Formula & Symmetry & Case & Theory & Surface energy γ [J m-2] \\
\hline
GaRu4Sc5(110) slab & P4/mmm, no. 123 & 9.1 Å thick film & r2SCAN meta-GGA & 1.92 \\